Calculated properties

DFT-r2SCAN gives melt-quenched amorphous S0.38Te0.3Ge0.2Ga0.12 (remark: a learned potential made the glass) a dielectric constant κ (static) of 13.9. DFT-r2SCAN gives melt-quenched amorphous Ta0.38Nb0.3Zr0.22Y0.1Ox (remark: a learned potential made the glass) a dielectric constant κ (static) of 20.2. DFT-r2SCAN predicts that melt-quenched amorphous SiTiZrOx (Si:Ti:Zr = 50:25:25) (remark: a learned potential made the glass) has a dielectric constant κ (static) of 9.92. DFT-r2SCAN gives melt-quenched amorphous Se0.35Te0.3Ge0.2Ga0.15 (remark: a learned potential made the glass) a dielectric constant κ (static) of 16.8. DFT-r2SCAN gives melt-quenched amorphous Ta0.6Ti0.4Ox (remark: a learned potential made the glass) a dielectric constant κ (static) of 23.8. DFT-r2SCAN gives melt-quenched amorphous As0.5Te0.39Ge0.11 (remark: a learned potential made the glass) a dielectric constant κ (static) of 18.8. DFT-r2SCAN gives melt-quenched amorphous germanium-selenium-sulfur (30 at.% Ge, 30 at.% Se and 40 at.% S) (remark: a learned potential made the glass) a dielectric constant κ (static) of 6.59. DFT-r2SCAN predicts that melt-quenched amorphous Zn0.56Si0.24W0.2Ox (remark: a learned potential made the glass) has a dielectric constant κ (static) of 8.16. DFT-r2SCAN gives melt-quenched amorphous germanium-phosphorus-tellurium-selenium (20 at.% Ge, 10 at.% P, 30 at.% Te and 40 at.% Se) (remark: a learned potential made the glass) a dielectric constant κ (static) of 13.3. DFT-r2SCAN gives melt-quenched amorphous Sb0.5Se0.27S0.23 (remark: a learned potential made the glass) a dielectric constant κ (static) of 25.6. DFT-r2SCAN predicts that glassy Si–B–O–N (24.4 at.% Si, 13.2 at.% B, 49.9 at.% O and 12.5 at.% N) (remark: a learned potential made the glass) has a dielectric constant κ (static) of 4.35. DFT-r2SCAN gives melt-quenched amorphous Al0.73Si0.17Hf0.1Ox (remark: a learned potential made the glass) a dielectric constant κ (static) of 8.45.